Sc3CuO6 [P-1, No. 2], -1.5% biaxial strain in the (010) plane by DFT (r2SCAN) => longest Sc bond length in the first coordination shell 2.289 angstrom, strain perpendicular to the (010) plane 0.808 %